{"formula": "substitutional Mo on Rh sites at the RhAl(110)/O-terminated α-quartz SiO2(0001) coincidence interface", "case": "solute on an Rh site, 0.8 Å from the interface, 1.25 nm²/solute, 10:6 matched surface cells, rotated 0°, SiO2 strained by 0.9%/-1.1%", "xc": "r2SCAN", "remark": "not checked against measurements; an idealized interface, with no sites tried inside the SiO2; the partner has distorted", "segregation energy from a substitutional site in bulk RhAl (negative if bound) [eV]": -0.62}
{"formula": "Co substituting for Al at the Σ5 (310)[001] symmetric tilt grain boundary in CsCl-type RhAl", "case": "one solute atom per 0.84 nm²", "xc": "r2SCAN", "remark": "not checked against measurements", "segregation energy from a substitutional site in bulk RhAl (negative if bound) (most stable site) [eV]": -0.27}